DFT results

Formula; Space group; System; Theory; Remark; Result; lab value
manganese phosphide; Cmcm; -; SevenNet-l3i5 (machine-learned potential); "doubtful: it relaxed to a cell whose proportions differ from the given one's by over 8%; without LO-TO splitting"; highest Γ-point phonon frequency 325 cm^-1; -
Mg2Sc2MoWO8; C2/m; -1.5% uniaxial strain along [010]; vdW-DF2; "not the ground state; doubtful: the run may have ended in a false, metastable or unconverged electronic or spin state"; maximum site-projected spin moment 0.059 Bohr magnetons; -
BaSrAl4S4Se4; C222; at 4 GPa; DFT-HSE06; -; "length of lattice vector a 5.983 Å; lattice constant b 10.60 Å; lattice parameter c 10.62 Å; mass density 3.830 g/cm³; ⟨dNN⟩ 2.397 Å"; -
stannite Cu2ZnGeS4; I-42m; -1% biaxial strain in the (001) plane; M05-2X; -; calculated energy band gap 4.52 eV; unstrained Cu2ZnGeS4 (stannite, I-42m): band gap = 2.25 eV (300 K, direct)
marcasite FeTe2; Pnnm; at 4.5 GPa; DFT-r2SCAN; -; "longest Te–neighbour distance in the first coordination sphere 2.531 Å; volumetric strain -4.092 %"; -
V3Mo2 intermetallic; R-3m; -0.75% uniaxial strain along [0001]; DFT-r2SCAN; -; "length of lattice vector a 4.252 Å; lattice parameter c 13.50 Å; mass density 8.123 g/cm³; ⟨dNN⟩ 2.600 Å; shortest Mo–X distance (X in the first shell) 2.594 Å; longest Mo–neighbour distance in the first coordination sphere 2.690 Å"; -
Cu2HgGeS2Te2; Fmm2; -0.8% biaxial strain in the (010) plane; DFT-r2SCAN; without LO-TO splitting; highest Γ-point phonon frequency 323 cm^-1; -
beryllium cadmium mercury sulfide (Be2Cd2HgS5); R3m; -; PET-OMat-S+D3(BJ) (machine-learned potential); -; "C44 16.81 GPa; Poisson's ratio (Voigt–Reuss–Hill average) 0.353; polycrystalline longitudinal elastic wave velocity vl 4.374 km s⁻¹; aggregate shear-wave velocity VS 2.086 km s⁻¹; Debye temperature (elastic) 255.5 K"; -
In3Al2Sb2As3; R3m; -; DFT-r2SCAN; without LO-TO splitting; highest Γ-point phonon frequency 358 cm^-1; -
Y2Co2In intermetallic; Immm; -; DFT-HSE06; -; total magnetic moment per atom 0.54 μ_B/atom; -
cobalt palladium nickel nitride (CoPdNi2N); P4/mmm; -; DFT-HSE06; -; calculated energy band gap 0.00 eV; -
Si3C; Pmn2_1; -1% biaxial strain in the (100) plane; GFN1-xTB (tight binding); -; mean atomic volume 15.9 Å^3/atom; -